{"formula": "ZrTiO4", "sg": "Pc, monoclinic", "case": "(010) slab, 15.0 Å thick film", "xc": "PBE", "electron affinity [eV]": 4.33}
{"formula": "WS2", "case": "sheet", "xc": "revTPSS", "electron affinity [eV]": 3.92}
{"formula": "In2SeS", "sg": "R3m, rhombohedral", "case": "sheet, 3-layer-thick film", "xc": "LDA", "remark": "doubtful", "electron affinity [eV]": 5.40}
{"formula": "Ga5P2As3", "sg": "Imm2, orthorhombic", "case": "(100) slab, 5.9 Å thick film", "xc": "WC", "electron affinity [eV]": 4.79}
{"formula": "thortveitite-type Cu2P2O7", "case": "(110) slab, 15.6 Å thick film", "xc": "r2SCAN", "electron affinity [eV]": 6.21}
{"formula": "GaAlNP", "sg": "R3m, rhombohedral", "case": "(11-20) slab, 6.9 Å thick film", "xc": "r2SCAN", "electron affinity [eV]": 3.97}
{"formula": "RbAuO", "sg": "I4/mmm", "case": "(110) surface, 14.0 Å film", "xc": "LDA", "electron affinity [eV]": 1.86}
{"formula": "rock-salt BaSe", "sg": "Fm-3m", "case": "(110) surface, 4.7 Å film", "xc": "r2SCAN", "electron affinity [eV]": 1.45, "expt.": "BaSe (cubic, Fm-3m): electron affinity 0.95 eV (298 K)"}
{"formula": "Zr4N4Cl3I", "case": "sheet", "xc": "r2SCAN", "remark": "doubtful", "electron affinity [eV]": 4.62}
{"formula": "CdSnTe2", "sg": "R-3m", "case": "(11-20) surface, 4.4 Å film", "xc": "LDA", "electron affinity [eV]": 4.40}
{"formula": "Hf2ZrSe6", "sg": "P-31m", "case": "sheet, 2 layers", "xc": "LDA", "electron affinity [eV]": 5.39}
{"formula": "RuTe2", "sg": "Pa-3, cubic", "case": "(001) slab, 12.8 Å thick film", "xc": "r2SCAN+rVV10", "electron affinity [eV]": 4.54}
{"formula": "wolframite-type NiWO4", "case": "(001) slab, 9.8 Å thick film", "xc": "r2SCAN", "electron affinity [eV]": 5.37}
{"formula": "ZrGeO4", "sg": "I-4m2, tetragonal", "case": "(100) slab, 7.7 Å thick film", "xc": "PBEsol", "electron affinity [eV]": 4.04}
{"formula": "Sb4Se3Te3", "sg": "Pm, monoclinic", "case": "sheet, 3-layer-thick film", "xc": "PBE+D3(BJ)", "remark": "doubtful", "electron affinity [eV]": 4.95}
{"formula": "GaAl4P5", "sg": "Imm2, orthorhombic", "case": "(100) slab, 7.7 Å thick film", "xc": "PBEsol", "electron affinity [eV]": 4.39}
{"formula": "InGaP2", "sg": "Pmn2_1, orthorhombic", "case": "(100) slab, 4.0 Å thick film", "xc": "PBE+D3(BJ)", "electron affinity [eV]": 3.66}
{"formula": "Sn4Se5S3", "sg": "Cm", "case": "sheet, 1 layer", "xc": "PBE+D3(BJ)", "remark": "doubtful", "electron affinity [eV]": 5.25}
{"formula": "CsCl", "case": "(110) film, about 14 Å thick, with bromine in place of the outermost chlorine", "xc": "PBE", "electron affinity [eV]": 1.20}
{"formula": "ZnSnN2", "sg": "Pca21", "case": "(100) surface, 14.8 Å film", "xc": "PBE+D3(BJ)", "electron affinity [eV]": 5.06}
{"formula": "MgO", "sg": "Pm-3n", "case": "(001) surface, 9.4 Å film", "xc": "HSE06@PBE", "electron affinity [eV]": 3.51, "expt.": "MgO (Fm-3m): electron affinity 1 eV"}
{"formula": "GaAlP2", "sg": "P3m1", "case": "(11-20) surface, 7.7 Å film", "xc": "HSE06@PBE", "electron affinity [eV]": 3.65}
{"formula": "CaCl2", "case": "(111) film, about 8 Å thick, with bromine in place of the outermost chlorine", "xc": "r2SCAN", "electron affinity [eV]": 2.25}
{"formula": "2H-AlN", "case": "(10-10) slab, 16.2 Å thick film", "xc": "r2SCAN", "electron affinity [eV]": 2.53, "expt.": "AlN (wurtzite, P63mc): electron affinity 1.9 eV (298 K)"}